Calculated properties

| formula | space group | case | theory | result |
|---|---|---|---|---|
| Cu4Ge2TeSSe4 | Cm | - | hybrid DFT (HSE06) | calculated band gap 0.94 eV |
| Cd2Sn3O8 | C2/m | - | DFT (PBEsol) | calculated direct gap E_g,dir 1.149 eV |
| Fe2PtAu3Ir2 | Pmmm | -0.8% biaxial strain in the (010) plane | DFT (PBEsol) | a 3.899 Å; lattice parameter b 3.972 Å; lattice constant c 7.614 Å; crystallographic density D_x 18.05 g/cm3; mean nearest-neighbour distance 2.712 Å; shortest Au–X distance (X in the first shell) 2.711 Å |
| La2AlInO6 | R-3 | at the lattice parameters of La2ScAlO6 | hybrid DFT (HSE06) | optical absorption threshold at 10 per micron 6.745 eV; power reflection coefficient at 589 nm 10.98 %; real refractive index (589 nm) 1.991; k at 589 nm 0.000; real refractive index (193 nm) 2.537; k at 193 nm 0.009 |